First-principles data

At the RPBE//r2SCAN+rVV10 level, the reaction N2H4(g) → N2H3* + H* (dissociative adsorption; N2H3 goes to the Ga atom and H to the N atom) at two top atoms that face each other across a trough (bare Ga and bare N) on clean (10-10)-oriented GaN surface (surface supercell of 1.32 nm²) (remark: r2SCAN+rVV10 missed its lab check on barriers) shows an activation barrier (from the adsorbed state) of 0.13 eV, a transition-state energy (relative to the separated reactants) of -1.09 eV and a reverse barrier of 0.58 eV.

According to LAK on r2SCAN geometries, an O atom (bonded to 3 In and 1 Zn at 2.04 to 2.23 Å) in amorphous In-Zn oxide (In:Zn = 2:1) (defect-free, quenched sample 7) (remark: such values missed their lab check; a learned potential made the glass) has a quadrupole coupling C_Q of ¹⁷O of 2.11 MHz.

According to HSE06 on r2SCAN geometries, an O atom (bonded to 1 In and 3 Zn; 3.74 Å from the defect) at an O vacancy (charge +2; the missing O was bonded to 2 In and 2 Zn; nearest metals Zn at 2.1 Å, In at 2.2 Å, In at 2.6 Å, Zn at 2.8 Å and Zn at 3.1 Å) in amorphous multicomponent oxide with In, Ga and Zn cations in a mole ratio of 5:1:6 (remark: such values missed their lab check; a learned potential made the glass; the sign means little, as η is near 1) has a quadrupole coupling C_Q of ¹⁷O of -1.55 MHz.

At the RPBE level, a single Pt adatom on Pt(111) at an I coverage of 0.25 ML (remark: the same calculation in r2SCAN+rVV10 missed its lab check on metal adatoms; the adatom is metastable, as it's lower once it enters or rearranges the surface; the added element's arrangement is assumed) shows an adsorption energy from the free atom (negative if bound) of -4.494 eV.

According to r2SCAN+rVV10, a free-standing (001) film of 6 cation layers cut from tetragonal (P42/nmc) HfO2 (indexed on a 3.6 × 3.6 × 5.2 Å cell, at +3% biaxial strain, bare) (remark: not checked against measurements; it may have no barrier to the lower form; only metastable; the k-mesh can miss a band edge) has an electron affinity (from the bulk band edge, mean of both faces) of 3.11 eV.

At the r²SCAN level, titanium diffusing along a symmetric Σ3 (111)[1-10] tilt boundary in FCC rhodium (remark: this method missed its lab check) shows a migration barrier of the pair of substitutional Ti and a vacancy on Rh sites (along [1-10]) of 1.82 eV and a migration barrier of the pair of substitutional Ti and a vacancy on Rh sites (along [11-2]) of 1.82 eV.

At the rev-vdW-DF2 level, the fragmentation of surface-bound MoO(HCl)(NH2)Cl3 into surface-bound MoO(NH2)Cl3 and HCl on the (001) face of beta-Mo2N terminated by molybdenum and nitrogen (remark: this method missed its lab check; only an estimate, as no saddle converged) shows an activation barrier from the adsorbed reactant of 0.21 eV.

At the r²SCAN level, Br(i) migration in zinc-blende BAs (path: the lowest for long-range travel, charge +1) (remark: an unconfirmed saddle; not checked against measurements) shows a lowest principal value of the saddle's elastic dipole less the ground state's orientation average (positive if it expands the crystal) of -7.7 eV, a middle principal value of the saddle's elastic dipole less the ground state's orientation average (positive if it expands the crystal) of -5.9 eV and a highest principal value of the saddle's elastic dipole less the ground state's orientation average (positive if it expands the crystal) of 16.0 eV.

At the B2GP-PLYP-D3(BJ)//ωB97X-D3(BJ) level, the gas-phase dissociation NbF5(py) → NbF5 + pyridine (py: pyridine) (remark: not checked against measurements) shows a bond dissociation energy at 0 K of 1.39 eV.

At the GGA-PBEsol level, the band of the C-C stretch of CH bonded to two C and Ru (mixed with the skeletal bend at Ru bonded to two C and 9 Ru; the 4th highest in wavenumber of 5 such; one mode per cell) at the reacting site after the step RuCp2 → Ru(C5H5)* + C5H5* on clean (0001) surface of ruthenium (simulation cell of 1.0 nm²) (remark: such values missed their lab check in r2SCAN+rVV10; the product may have lower forms) shows a harmonic wavenumber of 979 cm-1.

According to RPBE on rescaled r2SCAN geometries, P migration by the interstitial mechanism in ZrSi2 (Cmcm) (at rest P takes a site of Si and pushes that atom out) (remark: not checked against measurements; a lower path may have been missed) has a migration barrier for diffusion in three dimensions (without zero-point energy) of 2.44 eV and a migration barrier for diffusion in three dimensions (with zero-point energy from r2SCAN) of 2.44 eV.

At the transition-state theory with Eckart tunneling on ωB97M-V//ωB97X-D3(BJ) level, the gas-phase addition pathway from WO2Cl2 + H2S to WO(OH)(SH)Cl2 (remark: not checked against measurements; may be far slower at low pressure) shows a log10 of the reaction probability per collision (100 °C, high-pressure limit) of -14.0, a log10 of the reaction probability per collision (200 °C, high-pressure limit) of -12.1, a log10 of the reaction probability per collision (300 °C, high-pressure limit) of -10.8 and a log10 of the reaction probability per collision (400 °C, high-pressure limit) of -9.9.

According to rev-vdW-DF2, the band of the antisymmetric Ge-H stretch of GeH3 bonded to Si (4 modes per cell) at the reacting site after the step Ge2H6(g) → GeH3* + GeH3* (at the two atoms of one dimer (bare Si and bare Si)) on otherwise H-terminated Si0.5Ge0.5(001)-(2×1) (simulation cell of 2.5 nm²) (remark: the product may have lower forms) has a mean length of the stretching bonds of 1.542 Å.

At the LAK level, CoYGe2 (Cmcm, no. 63) (remark: not checked against measurements) shows a product ρλ of resistivity and mean free path (constant mean free path, along a) of 11.6 ×10⁻¹⁶ Ω m², a product ρλ of resistivity and mean free path (constant mean free path, along b) of 37.8 ×10⁻¹⁶ Ω m², a product ρλ of resistivity and mean free path (constant mean free path, along c) of 9.35 ×10⁻¹⁶ Ω m² and a product ρλ of resistivity and mean free path (constant mean free path, averaged over directions) of 13.7 ×10⁻¹⁶ Ω m².

At the r2SCAN ΔSCF on r2SCAN+rVV10 geometries level, a Cl atom (in BCl; bonded to B; accepting an H bond from O) of the adsorbed product of the step O-H* + O-BCl2* → (O)2BCl* + HCl (earlier: BCl3 binds at O-H and loses Cl as HCl) on low-cristobalite SiO2 (101) facet terminated by single silanols at 4.9/nm² (areal coverage of 0.61 per square nanometer) (remark: not checked against measurements; the product may have lower forms) shows a core-level Cl 2p3/2 binding-energy shift (relative to Cl bonded to B in gaseous BCl3) of -1.02 eV, an initial-state part of the Cl 2p3/2 shift (relative to Cl bonded to B in gaseous BCl3) of -0.42 eV and a final-state (screening) part of the Cl 2p3/2 shift (relative to Cl bonded to B in gaseous BCl3) of -0.60 eV.

At the DD-r2SCAN level, Fe at an interstitial site in alpha-Al2O3 (spin magnetic moments of 2 and 3 μB in charge states +2 and +1, respectively, metastable in charge state +2) (remark: a lower electronic state was found) shows a transition level above valence band (+2/+1) of 5.14 eV and a transition level below conduction band (+2/+1) of 5.01 eV.

According to LC-ωPBE-D3(BJ)/SMD//B3LYP-D4, Si(SiH3)2(OH)-H + OH⁻ + N(CH3)4⁺ (aq), Si-H bond cleavage (Si cluster) (extra explicit H2O: 3, etchant: 1 mol/L, preassociated, mechanism: associative) (remark: this method missed its lab check) has a Gibbs energy of the reactant complex relative to the separated reactants (25 °C) of -16.6 kJ/mol, a Gibbs energy of the first transition state relative to the separated reactants (Si-O forms and H transfer, 25 °C) of 29.8 kJ/mol, a Gibbs energy of the first intermediate relative to the separated reactants (adduct, 25 °C) of 8.0 kJ/mol, a Gibbs energy of the second intermediate relative to the separated reactants (with the bond broken and a new group on the center, 25 °C) of 22.0 kJ/mol and a Gibbs energy of the product complex relative to the separated reactants (25 °C) of -89.5 kJ/mol.

At the RPBE//r2SCAN+rVV10 level, 4H-SiC(000-1), with one H on each top C atom, after adsorbing 2.0 H per nm² (0.98 nm² cell) (remark: a rebuilt layer, which a real surface needn't reach; on the hexagonally stacked one of this polytype's two terraces; r2SCAN+rVV10 missed its lab check on level shifts) shows a shift of the vacuum level from the unmodified surface (against the potential deep in the slab) of 0.23 eV.

According to r²SCAN, a defect pair of F incorporated on the O sublattice and F incorporated on the O sublattice in cubic Sc2O3 (Ia-3, no. 206) (net charge -2 e) (remark: such values missed their lab check) has an initial-state O 1s binding-energy shift from the perfect crystal (one atom 2.3 Å from the defect's centre) of -0.37 eV, an initial-state O 1s binding-energy shift from the perfect crystal (one atom 2.6 Å from the defect's centre) of -0.58 eV, an initial-state O 1s binding-energy shift from the perfect crystal (one atom 2.9 Å from the defect's centre) of -0.65 eV, an initial-state O 1s binding-energy shift from the perfect crystal (one atom 3.0 Å from the defect's centre) of -0.26 eV, an initial-state O 1s binding-energy shift from the perfect crystal (one atom 3.2 Å from the defect's centre) of -0.35 eV and an initial-state O 1s binding-energy shift from the perfect crystal (one atom 4.0 Å from the defect's centre) of -0.25 eV.

According to RPBE, an isolated Co adatom on Al(111) under 1.5% biaxial compressive strain (remark: not checked against measurements; the adatom is metastable, as it's lower once it enters or rearranges the surface; functionals disagree on its spin) has a hopping diffusion barrier in the easiest direction of 0.053 eV.

According to PW6B95-D3(BJ)//ωB97X-D3(BJ), the reactant complex of the gas-phase abstraction Co(EtCp)2 + OH → Co(cyclo[C(CHCH3)CHCHCHCH])(EtCp) + H2O (triplet state) (remark: not checked against measurements) has an enthalpy at 298 K relative to the separated reactants of -120.7 kJ/mol.

At the r²SCAN level, a Zn atom (neighbours O at 1.97, 1.98 and 1.99 Å; H at 1.63 Å; nearest metal Zn at 2.85 Å; 1.63 Å from the defect) at an O vacancy holding one H (charge -1; as H on metal; the missing O was bonded to 5 Zn; nearest metals Zn at 1.8 Å, Zn at 1.9 Å, Zn at 2.1 Å, Zn at 2.2 Å and Zn at 2.3 Å) in amorphous InZnO_x (In/Zn = 1/2) (remark: such values missed their lab check; a learned potential made the glass; it may ionize in a larger cell; metals trap two of the electrons, and in HSE06 such forms are almost never as stable as charge +1; the sign means little, as η is near 1) shows a quadrupole coupling C_Q of ⁶⁷Zn of 15.2 MHz and a field-gradient asymmetry η of 0.91.

According to r²SCAN, an O vacancy with added 2 H near the interface of SiO2 on the polar faces of 4H-SiC (0.7 Å into the amorphous SiO2 from interface 2, the C face, (000-1), of 4H-SiC against SiO2) (remark: one site in one model; this method missed its lab check) has a Si-H bond length (charge state 0) of 1.454 Å, a harmonic Si-H stretch wavenumber (charge state 0) of 2376 cm-1, an anharmonic Si-H stretch wavenumber (charge state 0) of 2311 cm-1, a harmonic Si-D stretch wavenumber (charge state 0) of 1710 cm-1 and an anharmonic Si-D stretch wavenumber (charge state 0) of 1676 cm-1.

According to r²SCAN, Al_Hf in the Mo(110)/m-HfO2(010)/Mo(110) stack (in the m-HfO2 dielectric, 8.2 Å from the terminating plane of the electrode at interface 1, first shell of 7 O, density per area 9.4×10¹³ cm⁻²) (remark: one site in one model; not checked against measurements) has a formation energy at the electrode's Fermi level (against fcc Al and hcp Hf) of 2.27 eV.